Formula, Symmetry, Case, Theory, Remark, Energy per atom referenced to the R3m atomic arrangement [meV atom⁻¹]
Pb7Se3Te4, R-3m, R-3m order with 29% unlike pairs, GFN1-xTB (tight binding), -, -0.104
Ga3AlN3P, Imm2, Cm order with 42% unlike pairs, GGA-PBEsol, -, 22.66
ordered InAs0.5Sb0.5, P-4m2, -, GGA-PBEsol, -, -3.667
TaRuCu3Pt, Cm, Cm order with 42% unlike pairs, HSE06 hybrid DFT, doubtful: it includes the strain energy of another functional's geometry, 1.742
ordered Hg0.5Zn0.5Se, Cm, Pm order with 50% unlike pairs, PET-OMat-S (machine-learned potential), -, 0.024
AgInSe2 (AISe), Pm, Pm order with 67% unlike pairs, HSE06 hybrid DFT, doubtful: it includes the strain energy of another functional's geometry, -81.42
CdZn3Se3Te, Ima2, -, HSE06 hybrid DFT, -, 2.860